First-principles data

Lu2PbCl2 in R-3m, sheet, 1 layer | LDA | electronic density of states near the Fermi level (within about 0.2 eV) 0.208 states/eV per atom
RuCuAl3 in I4mm, (110) surface, 4.4 Å film | LDA | calculated bandgap 0.00 eV
ZrRuAl in #189, (101̄0)-oriented surface, 21.0 Å slab | PET-OMat-S (machine-learned potential) | surface formation energy 1.66 J/m2
WSb₂S in #12, (010)-oriented surface, 6.4 Å slab | HSE06 | calculated bandgap 0.00 eV
KBPO₄F in #9 | HSE06 | calculated maximum gap around the Fermi energy 8.056 eV | calculated E_gap (HOMO-LUMO) 8.056 eV
BaSrSi in #216, neutral Si vacancy, 24-atom host supercell, chemical potentials taken from the elemental phases | PBEsol | formation energy 1.23 eV
YZr₂Ga, film, in (110) orientation,, thickness t ≈ 8 Å (ordered-cell indices), Hf substitution at the outermost Zr sites | PBEsol | calculated bandgap 0.00 eV
ScRhCuAl in #216, (110)-oriented surface, 13.1 Å slab | HISS | calculated bandgap 0.00 eV
MgPt₈ in #139, (110)-oriented surface, 17.6 Å slab | HSE06 | calculated bandgap 0.00 eV
Zr₃Sb₄ in #139, Hf substituting for Zr (14-fold site), 1/15 substitution | PBEsol | ΔE_sub 0.50 eV
BaMgAuGa₂ in #44, (100)-oriented surface, 6.7 Å slab | HSE06 | calculated bandgap 0.00 eV
Ga₇P₂As₅ in #119, neutral antisite Ga on the P sublattice, 28-atom host supercell, chemical potentials taken from the elemental phases | r2SCAN+D3(BJ)-ATM (remark: doubtful: it includes the strain energy of another functional's geometry) | formation energy 2.55 eV
Sc2Co3Al in P63/mmc, (10-10) surface, 8.7 Å film | PBEsol (remark: doubtful: the cells may be in different spin or electronic states, so their differences needn't come from the stated change) | total magnetic moment per atom 0.08 Bohr magnetons per atom
RaAs₂O₆ in #162, (101̄1)-oriented surface, 10.4 Å slab | PBEsol (remark: doubtful: the cell isn't fully relaxed) | electron affinity (EA) 3.78 eV
Zr5Te6 in P-3m1, S substituting for Te (site 3 of 3), 1 in 18 | OFR2 | electronic density of states near the Fermi level (within about 0.4 eV) 0.597 states/eV per atom
ordered Sn₀.₅Ge₀.₂₅Si₀.₂₅ in #24 | BLYP | calculated E_gap (HOMO-LUMO) 0.000 eV
YScGe₂ in #26 | PET-OMAD-S (machine-learned potential) | bulk modulus B 87 GPa
ScPt4Al3 in R-3m | PBEsol | electronic density of states near the Fermi level (within about 0.4 eV) 0.339 states/eV per atom
Hf2TiTe6 in R-3 | LDA | electronic density of states near the Fermi level (within about 0.2 eV) 0.453 states/eV per atom
Pb₂CdSnTe₄ in #160 | MACE-MPA-0 (machine-learned potential) | C44 16.89 GPa | polycrystalline Poisson's ratio ν (Hill average) 0.340 | vL (polycrystal) 2.857 km/s | polycrystalline transverse sound velocity 1.407 km/s | Debye temperature ΘD from the average sound velocity 146.7 K
In₂Al₅As₅Sb₂ in #8, Sn substituting for In (site 2 of 2), 1/6 substitution | r2SCAN+rVV10 (remark: doubtful) | ΔE_sub 1.34 eV
TiNbVIr in #216, (110)-oriented surface, 8.7 Å slab | HSE12s | electronic density of states near the Fermi level (within about 0.2 eV) 0.617 states/eV per atom
Au2In3, (0001) film, about 13 Å thick, with Pd for the outermost In | GAM | electronic density of states near the Fermi level (within about 0.2 eV) 0.378 states/eV per atom
Si₁₃C in #44, neutral antisite C on the Si sublattice (site 3 of 7), 28-site supercell, μ_C at the C-rich limit | PBEsol | formation energy 2.02 eV
plattnerite (lead dioxide), W substituting for Pb, 1/8 substitution | HSE06 (remark: doubtful: it includes the strain energy of another functional's geometry) | ΔE_sub -4.91 eV
RuCu₃Al₆ in #156, Si substituting for Al (site 3 of 6), 1/24 substitution | r²SCAN | ΔE_sub 0.35 eV
Mg₃TiNi₄ in #123 | AM05 (remark: doubtful: it includes the strain energy of another functional's geometry) | heat of formation -0.18 eV per atom
BaAgGa3 in I4mm, neutral Ba vacancy, 25-atom cell, from the pure elements | SCAN+rVV10 (remark: doubtful: it includes the strain energy of another functional's geometry) | formation energy 3.86 eV
Zr₄C₃P in #166, (112̄0)-oriented surface, 6.7 Å slab | r²SCAN | electronic density of states near the Fermi level (within about 0.2 eV) 0.385 states/eV per atom
CsRb2MgBr5 in Immm | PBEsol (remark: without LO-TO splitting) | highest phonon wavenumber at q = 0 (without LO–TO splitting) 240 cm⁻¹
La6In2GaGe in F222 | LAK | calculated bandgap 0.00 eV
Zr₆RhSn in #200, Au substituting for Rh, 1/4 substitution | r²SCAN | lattice parameter a 5.534 Å | average distance from the dopant site to its 12 nearest neighbors 3.115 Å | change in average atomic volume 0.620 %